Calculated properties

r2SCAN+rVV10 predicts that an N atom (bonded to 2 C and Si, and to Hf of the surface; one of 2 alike) of intact adsorbed SiH2(NEt2)2 on OH-terminated m-HfO2(-111) (terminal OH: 2.3 nm⁻², bridging OH: 2.3 nm⁻²) (coverage = 0.57/nm2) has a bond length N-C of 1.49 Å, a bond length N-Si of 1.93 Å, a bond length N-Hf (to the surface) of 2.42 Å and a height above the adsorbate-free surface's top heavy atom of 0.7 Å.
RPBE predicts that diffusion of the pair of substitutional W and a vacancy on Ti sites along the (131) twin boundary in C54 TiSi2 (taking a as the shortest and c as the longest cell axis) (remark: not checked against measurements) has a segregation energy from the same defect in bulk TiSi2 (negative if bound) of -1.01 eV.